Compound; Symmetry; System; Method; Result
ZrTiN2; R-3m; +3% biaxial strain in the (0001) plane, other dimensions held; PBEsol; "density of electronic states g(E) within roughly 0.2 eV on either side of the Fermi level 0.386 states/eV per atom; strain energy per atom 34.42 meV atom⁻¹; avg. in-plane stress (+ = tension) 16.55 GPa"
ZnBiF6; R-3; -; PBEsol; density of electronic states g(E) within roughly 0.2 eV on either side of the Fermi level 0.241 states/eV per atom